Simulation summary

zinc-blende GaAs (space group F-43m), Pd replacing Ga (Pd_Ga), q = -1 | DFT (r2SCAN) (remark: rough, as its electronic state depends on the k-points; rough, as an atom is too loosely held to be harmonic; sensitive to a small gap between the defect's levels) | on-site spring constant k_min of palladium in the most compliant direction 5.0 eV/Å² | middle eigenvalue of the on-site force-constant matrix of Pd 10.8 eV/Å² | on-site force constant of Pd along the stiffest direction 11.7 eV/Å²
cubic diamond (C), Pd on a lattice site (Pd_C), net charge: -1, number of unpaired electrons: 3 | DFT (r2SCAN) | onsite force constant Φii of the palladium atom along any direction 38.5 eV/Å²
zinc-blende Ge0.5Si0.5, Pd replacing Ge (Pd_Ge), ordered host, defect in charge state 0 | DFT (PBEsol) (remark: rough, as its electronic state depends on the k-points; the force constants are rough) | on-site spring constant k_min of palladium in the most compliant direction 10.2 eV/Å² | middle eigenvalue of the on-site force-constant matrix of Pd 10.3 eV/Å² | on-site force constant of Pd along the stiffest direction 16.2 eV/Å²